DFT results

Mo-site Ta (site 1 of 2) in TiMo$_2$VS$_8$ in P3m1, trigonal (1 in 6) was studied in r²SCAN+D3(BJ), where its density of states within about 0.4 eV of the Fermi level equals 0.264 states/eV per atom, its spin polarisation near the Fermi level equals -7.58 %, its net spin moment of the cell equals 2.906 μB and its largest spin moment on one atom equals 0.994 μB.
Ga substituting for Si in MoIrSi in Pnma (1 in 8) was studied in r2SCAN meta-GGA, where its density of states within about 0.4 eV of the Fermi level equals 0.648 states/eV per atom.
Lu substituting for La in La2Ir4CuP3 in P-4m2 (1 in 6) was studied in DFT (PBEsol), where its density of states within about 0.4 eV of the Fermi level equals 0.403 states/eV per atom.
Within r2SCAN meta-GGA, NbVMoSi2 in Cmmm is found to have a density of states within about 0.4 eV of the Fermi level of 0.658 states/eV per atom and an energy of mixing from Nb2MoSi2 and V2MoSi2 in the P4/mbm structure of 19.17 meV/atom.
Hf-site Nb in Hf$_2$Si in I4/mcm, tetragonal (25% Nb) was studied in AM05, where its density of states within about 0.4 eV of the Fermi level equals 0.457 states/eV per atom.
Within r²SCAN+D3(BJ)-ATM, Hf$_8$Au$_2$SiGeC$_4$ in Imm2, orthorhombic is found to have a density of states within about 0.4 eV of the Fermi level of 0.418 states/eV per atom and an energy of mixing from Hf4AuGeC2 and Hf4AuSiC2 in the P-6m2 structure of 0.580 meV/atom.
Mg-site Zn in Mg$_2$MnRh$_3$ in P4/mmm, tetragonal (1 in 8) was studied in DFT (PBEsol), where its density of states within about 0.4 eV of the Fermi level equals 0.751 states/eV per atom, its net spin moment of the cell equals 0.039 μB and its largest spin moment on one atom equals 3.257 μB.
Within HSE06 hybrid DFT, SrIr$_2$In$_2$ in P4/nmm, tetragonal is found to have a density of states within about 0.4 eV of the Fermi level of 0.328 states/eV per atom.
Sc$_6$N$_5$ in C2/m, monoclinic was studied in LDA (VWN), where its density of states within about 0.4 eV of the Fermi level equals 0.261 states/eV per atom.
Mg2ZrIr3 in P2/m was studied in HSE06 hybrid DFT, where its density of states within about 0.4 eV of the Fermi level equals 0.242 states/eV per atom.
Pt-site Be in PtCoO$_2$ in R$\bar{3}$m, rhombohedral (1 in 7) was studied in HSE06 hybrid DFT, where its density of states within about 0.4 eV of the Fermi level equals 0.081 states/eV per atom.
Within DFT (PBEsol), Ru-site Ir (site 2 of 2) in NbRu$_3$ in I4/mmm, tetragonal (1 in 24) is found to have a density of states within about 0.4 eV of the Fermi level of 1.033 states/eV per atom.
La4AlSbS2 in P2/m was studied in HSE06 hybrid DFT, where its density of states within about 0.4 eV of the Fermi level equals 0.392 states/eV per atom.
Within HSE06 hybrid DFT, Al-site Pb in cubic Pt$_3$Al (1 in 8) is found to have a density of states within about 0.4 eV of the Fermi level of 0.473 states/eV per atom.
Within SOGGA11, Se-site Br (next to 2 Ta and 1 Zr) in Zr$_2$TaSe$_6$ in P$\bar{1}$, triclinic (1 in 24) is found to have a density of states within about 0.4 eV of the Fermi level of 0.306 states/eV per atom.
Y-site La in YNiGe in Pnma, orthorhombic (1 in 8) was studied in AM05, where its density of states within about 0.4 eV of the Fermi level equals 0.612 states/eV per atom.
Within SCAN+rVV10, Co-site As in CoSn$_2$ in I4/mcm, tetragonal (1 in 8) is found to have a density of states within about 0.4 eV of the Fermi level of 0.549 states/eV per atom.
Within r2SCAN meta-GGA, Ga-site Ge in Hf$_5$Ga in Cmmm, orthorhombic (1 in 6) is found to have a density of states within about 0.4 eV of the Fermi level of 0.948 states/eV per atom.
Within DFT (PBEsol), Al-site Pb in Pd$_3$Al in I4/mcm, tetragonal (1 in 8) is found to have a density of states within about 0.4 eV of the Fermi level of 0.577 states/eV per atom.
Ge-site Si (site 2 of 7) in Sn$_5$Ge$_7$ in Cm, monoclinic (14.3% Si) was studied in HSE06 hybrid DFT, where its density of states within about 0.4 eV of the Fermi level equals 0.031 states/eV per atom.
Sn-site W (next to 6 Te) in ZrSnS$_2$Te$_2$ in P3m1, trigonal (1 in 8) was studied in HSE06 hybrid DFT, where its density of states within about 0.4 eV of the Fermi level equals 0.271 states/eV per atom.
Within optB88-vdW, LuPtAs in P63/mmc is found to have a density of states within about 0.4 eV of the Fermi level of 0.265 states/eV per atom.
Cu$_9$Sn$_2$Sb in C2/m, monoclinic was studied in HSE06 hybrid DFT, where its density of states within about 0.4 eV of the Fermi level equals 0.203 states/eV per atom.
Within r²SCAN+rVV10, HfTiIr$_2$Ni$_4$Ge$_4$ in I4mm, tetragonal is found to have a density of states within about 0.4 eV of the Fermi level of 0.809 states/eV per atom.
A neutral vacancy on the Zr sublattice in ordered Hf$_{0.75}$Zr$_{0.25}$N in P$\bar{6}$m2, hexagonal (32-atom cell) was studied in r2SCAN meta-GGA, where its density of states within about 0.4 eV of the Fermi level equals 0.239 states/eV per atom.
Within r2SCAN meta-GGA, a neutral vacancy on the O sublattice (next to 2 Hf) in Ba$_3$Hf$_2$VO$_9$ in P$\bar{3}$m1, trigonal (30-atom cell) (remark: doubtful) is found to have a density of states within about 0.4 eV of the Fermi level of 0.175 states/eV per atom.
A neutral vacancy on the Ba sublattice in BaPtAl$_2$ in Cmcm, orthorhombic (32-atom cell) was studied in r2SCAN meta-GGA, where its density of states within about 0.4 eV of the Fermi level equals 0.470 states/eV per atom.
Lu3ScNi2Ga2 in I4mm was studied in BEEF-vdW, where its density of states within about 0.4 eV of the Fermi level equals 0.578 states/eV per atom.
Within HSE06 hybrid DFT, Ti-site Nb in AlB2-type TiB$_2$ in P6/mmm, hexagonal (6.25% Nb) is found to have a density of states within about 0.4 eV of the Fermi level of 0.131 states/eV per atom.
Within r2SCAN meta-GGA, ordered Hf$_{2.5}$Ti$_{1.5}$Zn in Amm2, orthorhombic is found to have a density of states within about 0.4 eV of the Fermi level of 1.034 states/eV per atom and an energy of mixing from Ti4Zn and Hf4Zn in the I4/mmm structure of 23.60 meV/atom.
Rh substituting for In in Ni3In in P63/mmc (1 in 6) was studied in r2SCAN meta-GGA, where its density of states within about 0.4 eV of the Fermi level equals 0.932 states/eV per atom and its largest spin moment on one atom equals 0.812 μB.
Within HSE06 hybrid DFT, a neutral vacancy on the P sublattice (next to 3 Pt) in La$_2$PtPdP$_2$ in P$\bar{6}$m2, hexagonal (24-atom cell) is found to have a density of states within about 0.4 eV of the Fermi level of 0.299 states/eV per atom.